Computed values

Task: estimate the PBEsol result for a single Pb atom adsorbed on Pd(111) (remark: the same calculation in r2SCAN+rVV10 missed its lab check on metal adatoms).
Answer: adatom adsorption energy E_ads (gas-phase atom as zero, negative if bound) -4.962 eV

Task: estimate the RPBE result for a single Sn atom adsorbed on Zn(0001) (remark: the same calculation in r2SCAN+rVV10 missed its lab check on metal adatoms).
Answer: adatom adsorption energy E_ads (gas-phase atom as zero, negative if bound) -2.005 eV